First-principles data

At the rev-vdW-DF2 level, a single titanium solute atom on a substitutional site 2.2 Å below the (110) surface of tantalum shows a height h of Ti above the top atoms of the bare surface of -2.22 Å, an off-site relaxation distance of titanium of 0.02 Å, a distance between Ti and the closest Ta atom of 2.77 Å, a QTAIM charge of Ti of 0.93 e and a largest host-lattice atomic displacement u_max of 0.05 Å.
According to r²SCAN, an O atom (bonded to 4 Ga; 2.89 Å from the defect) at an O vacancy holding one H (charge +1; as H on metal; the missing O was bonded to 3 Ga; nearest metals Ga at 1.8 Å, Ga at 2.3 Å, Ga at 2.8 Å, Ga at 3.0 Å and Ga at 3.1 Å) in amorphous In-Ga-Zn-O (In:Ga:Zn = 1:4:1) (remark: such values missed their lab check; a learned potential made the glass) has a ¹⁷O quadrupolar coupling constant C_Q of 2.77 MHz and an asymmetry parameter of the nuclear quadrupole interaction of 0.66.
According to PBEsol on HSE06 geometries, the model's only Hf atom bonded to seven O and one H in the amorphous HfO2 in a stack of overlayer of HfO2 on (001)-oriented GaAs terminated by gallium atoms (remark: atoms' shifts narrowly missed their lab check; one small model of the interface; the frozen core made Hf's shifts 21% too large in test molecules) has an initial-state Hf 4f chemical shift referenced to the mean peak position inside the amorphous HfO2 layer of 0.05 eV.
According to r²SCAN, an In atom (neighbours O at 2.06, 2.07, 2.13 and 2.13 Å; nearest metal Zn at 3.14 Å; 1.91 Å from the defect) at an O vacancy (charge +1; the missing O was bonded to 1 In, 1 Ga and 1 Zn; nearest metals Zn at 1.8 Å, In at 1.9 Å, Ga at 2.4 Å, Zn at 3.0 Å and In at 3.3 Å) in amorphous In-Ga-Zn-O (In:Ga:Zn = 2:1:2) (remark: not checked against measurements; a learned potential made the glass; this method's Ga and In couplings were 30 to 70% too small in two measured radicals; the isotropic part lacks core polarization; this form is never the stable one in HSE06) has an a_iso(¹¹⁵In) of 916 MHz, a principal hyperfine parameter A_ii of ¹¹⁵In (smallest in magnitude) of 876 MHz, a ¹¹⁵In hyperfine interaction along the principal axis of second-strongest coupling of 883 MHz and a ¹¹⁵In A-tensor principal value (largest by absolute value) of 990 MHz.
At the LC-ωPBE-D3(BJ)/SMD//B3LYP-D4 level, the wet-etch step in which HF and H3O⁺ in water jointly break the Ge-O bond of the GeO2 cluster model GeF3-OGe(OH)3 (associative mechanism, 3 additional explicit waters, preformed etchant complex at 1 mol/L) (remark: this method missed its lab check) shows a G(reactant complex) − G(separated reactants) at 25 °C of 34.7 kJ mol⁻¹, a ΔG of the first intermediate (adduct) vs. separated reactants at 25 °C of -1.7 kJ mol⁻¹, a G(TS2) − G(separated reactants) for the Ge–F bond-forming and H-transfer step at 25 °C of 23.2 kJ mol⁻¹, a relative Gibbs energy of the adduct INT2 (25 °C, separated reactants as zero) of -30.7 kJ mol⁻¹, a Gibbs energy ΔG at 25 °C of the third intermediate (an adduct) referenced to infinitely separated reactants of -26.0 kJ mol⁻¹ and a ΔG(TS4) vs. separated reactants (Ge-O breaks, H transfer, 25 °C) of 11.3 kJ mol⁻¹.
According to B2GP-PLYP-D3(BJ)//ωB97X-D3(BJ), gaseous Ta(NEtMe)2 (name: bis(ethylmethylamido)tantalum) has a quartet–doublet electronic energy gap (E_Q − E_D) of 0.36 eV.
According to r²SCAN, Ti-vacancy-assisted migration of Ti-site In in α-Ti (path: the lowest for long-range travel within one plane) has a migration energy of 0.56 eV.
At the HSE06 on r2SCAN geometries level, an H atom (neighbours Ga at 1.63 Å (which has 3 O), Zn at 1.72 Å (3 O); nearest O at 2.67 and 2.69 Å) at an O vacancy holding one H (charge +1; as H on metal; the missing O was bonded to 1 In, 1 Ga and 1 Zn; nearest metals Zn at 1.8 Å, Ga at 2.0 Å, In at 2.7 Å, Zn at 3.3 Å and Zn at 3.4 Å) in amorphous In-Ga-Zn-O (In:Ga:Zn = 5:1:6) (remark: such values missed their lab check, which had only other elements; a learned potential made the glass) shows a nuclear quadrupole coupling constant C_Q of ²H of 0.082 MHz and an asymmetry parameter of the nuclear quadrupole interaction of 0.23.
At the DD-PBE0 level, oxygen vacancy (V_O) in low-density amorphous InGaZnO4 (ρ = 5.53 g/cm³) (independent structural model 7 with 168 atoms) (remark: a learned potential made the glass; not checked against measurements) shows a percolation threshold energy for long-range hopping above the most stable site, charge state +2 of 1.70 eV.
At the HSE06 level, an undercoordinated Si site (one dangling bond, three bonds to Si) occupied by N instead of Si near the interface between a film of HfO2 and its Si(001) substrate (in the silicon, 0.6 Å away from interface 1 with HfO2, top (001) face) (remark: one site in one model) shows a total spin magnetization in charge state 0 of 0.00 Bohr magnetons, a distance from the N atom to its nearest bonded neighbor, Si, in the 0 charge state of 1.826 Å and a q_IAO(N), charge state 0 of -0.98 e.
According to transition-state theory on r2SCAN+rVV10, the reaction Mo(CO)6 → Mo(CO)5* + CO at a full inhibitor layer of hexafluoroacetylacetone (enol) (bound by Hhfac + NH2* → C5HO2F6* + NH3; 1.7 per nm²), less one molecule per cell, on amorphous Si3N4 surface with 4.3 NH2 nm⁻² and 4.3 NH nm⁻² (cell footprint 1.16 nm², gas pressure set to 10 Pa) (remark: not checked against measurements; its edge-sharing tetrahedra may be unusually reactive; one patch of a glass that a learned potential made; the slab has a lower form; with estimated vibrations) has a lg(r_net / s⁻¹) per site, competing pathways excluded, T = 150 °C of -11.5, a lg(r_net / s⁻¹) per site, competing pathways excluded, T = 250 °C of -9.4 and a lg(r_net / s⁻¹) per site, competing pathways excluded, T = 350 °C of -7.9.
At the HSE06 + a hydrogenic model with r2SCAN's band mass level, P on the Ge site (P_Ge) in rutile GeO2 (remark: the host's gap may be too narrow; this method missed its lab check) shows a (0/+) CTL above the VBM of 3.78 eV and a (0/+) CTL below the CBM of 0.02 eV.
At the ωB97M-V//r2SCAN+rVV10 level, the reaction O-H* + HfCp2Me2 → O-Hf(C5H5)2Me* + CH4 (first ligand exchange) on α-cristobalite SiO2(101) with 4.9 single silanols per nm² (1.63 nm² cell) (remark: not checked against measurements) shows a ΔE_ads before reaction (negative if bound) of -0.79 eV, an energy of the separated products relative to the separated reactants of -2.58 eV, a reaction energy ΔE, separated reactants → adsorbed products (before desorption) of -2.77 eV and a desorption energy of the gaseous product of 0.19 eV.
At the r2SCAN+rVV10 level, the band of the Mo-F stretch of F bonded to Mo (one mode per cell) at the reacting site after the step MoF6 → MoF5* + F* on clean (0001) surface of ruthenium (in-plane cell area of 1.0 nm²) (remark: the product may have lower forms) shows a mean bond length ⟨r⟩ of the stretching bonds of 1.843 Å and a Cartesian IFC between the bonded atoms in the bond direction of 25.5 eV/Å².
According to HSE06 on r2SCAN geometries, an O atom (bonded to 3 In and 1 Zn; 3.26 Å from the defect) at interstitial H (charge -1; as a hydroxyl; nearest metals In at 2.7 Å, In at 2.8 Å, In at 2.8 Å, In at 2.8 Å and In at 2.9 Å) in In-Zn-O in the amorphous phase (In:Zn at. ratio 5:1) (remark: such values missed their lab check; a learned potential made the glass; metals trap two of the electrons, and in HSE06 such forms are almost never as stable as charge +1; includes a lasting rearrangement of the glass) has a ¹⁷O quadrupolar coupling constant C_Q of 3.22 MHz.
According to HSE06 on r2SCAN geometries, a Ga atom (bonded to 5 O at 1.89 to 1.99 Å) in amorphous In-Ga oxide (In:Ga = 1:2) (defect-free, quenched sample 1) (remark: such values missed their lab check; a learned potential made the glass) has a ⁷¹Ga quadrupole coupling constant (C_Q) of 20.6 MHz.